First-principles data

When the reaction OH* + aniline → NHPh* + H2O (surface group's replacement) on hydroxylated α-cristobalite SiO₂(101) with 4.9 single silanols per nm² (1.63 nm² supercell) is calculated with RPBE//r²SCAN+rVV10 (remark: not checked against measurements), the forward barrier, highest climb from a minimum to a saddle point is 2.06 eV and the reverse barrier (largest rise from a minimum to a saddle) is 1.32 eV.

When the etch step (*N)2SiF2 + HF(g) → (*N)SiF3 + *NH (HF breaking the Si-N back bond; once the site has reacted with 1 HF) on β-Si3N4(10-10) with 4.5 NH2 and 4.5 NH per nm² (1.32 nm² cell) is calculated with RPBE//r²SCAN+rVV10 (remark: r2SCAN+rVV10 missed its lab check on barriers), the energy barrier from the adsorbed reactants to the transition state is 1.83 eV, the ΔETS vs. isolated reactants is 1.27 eV and the reverse activation energy is 1.91 eV.

We ran r²SCAN on r²SCAN+rVV10 geometries on the reaction Si-H + H2S → Si-SH + H2 of one molecule with one Si-H bond in amorphous hydrogenated silicon with 10 at.% hydrogen content (simulated as H₁₂Si₁₀₈) (at one typical 1.49 Å bond, attacked Si bonded to 2 H and 2 Si, leaving H bonded to 1 Si) (remark: barely checked against measurements; a learned potential made the glass; probably about 0.2 eV too low, to judge by coupled cluster on molecules) and found that its activation energy relative to the molecule's lowest-energy state next to the bond is 1.43 eV.

When the reaction PH3(g) → PH2* + H* (dissociative adsorption; PH2 goes to the Ga atom and H to the Bi atom) at two bonded surface atoms (bare Ga and bare Bi) on clean GaAs(110) (1.35 nm² cell) is calculated with rev-vdW-DF2//r²SCAN+rVV10 (remark: r2SCAN+rVV10 missed its lab check on barriers; a higher saddle may lie on the way), the activation barrier from the adsorbed state is 1.49 eV, the energy of the transition state above the separated reactants is 0.86 eV and the reverse activation energy is 0.67 eV.

When the etch step *GaCl + HCl(g) → *GaCl-Cl + H (on 1 N), where Cl is shared with Ga and Ga (HCl splitting its H-Cl bond) on GaN(0001), with three Cl for every four top Ga atoms (at a site where one Ga atom starts bonded to N at 1.94, N at 1.95, N at 1.97, Cl at 2.17 Å, 1.05 nm² cell) is calculated with rev-vdW-DF2//r²SCAN+rVV10 (remark: not checked against measurements; a higher saddle may lie on the way; a lower path may exist; the polar slab has an unscreened field; the saddle covers only a later part of the step), the intrinsic activation energy (relative to the adsorbed reactant) is 2.13 eV, the ΔETS (relative to the separated reactants) is 1.95 eV and the highest overall barrier between any state and a later state on the energy profile is 2.13 eV.

When the reaction BH2* → BH* + H* (decomposition of an adsorbed fragment; the group's H moves to a surface C atom that is two bonds from its site) at two neighbouring top atoms (C-BH2 and bare C) on otherwise hydrogen-covered diamond (111) surface (cell area 0.88 nm²) is calculated with HSE06-D3(BJ)//r²SCAN+rVV10 (remark: r2SCAN+rVV10 missed its lab check on barriers), the reaction barrier is 1.00 eV and the reverse activation energy is 0.93 eV.

When the reaction OH* → O* + H* (decomposition of an adsorbed fragment; the group's H moves to a surface N atom that is three or more bonds from its site, and its O atom bonds to a surface In atom that is two bonds from its site) at two bonded surface atoms (In-OH and N-H) on otherwise adsorbate-free InN(112̄0) surface (1.40 nm² supercell) is calculated with r²SCAN+rVV10 (remark: this method missed its lab check on barriers; the reference surface relaxed to a lower form), the ΔE‡ is 0.75 eV and the reverse activation energy is 0.25 eV.

We ran r²SCAN+rVV10 on the reaction Si-O + CH3OH → Si-OCH3 + H-O of one molecule with one Si-O bond in amorphous HfSiO₄ network (attack at Si 4-fold coordinated by O, leaving O linked to 1 Si and 1 Hf with a 103° bond angle, one 1.59 Å bond chosen for low product energy) (remark: barely checked against measurements; a learned potential made the glass; other bonds change too; probably about 0.2 eV too low, to judge by coupled cluster on molecules; the search is unsure in glasses with a metal; includes the molecule's move from another atom, where it may react more easily; leaves out any barrier to the bond's final parting) and found that its activation energy relative to the molecule's lowest-energy state next to the bond is 0.57 eV.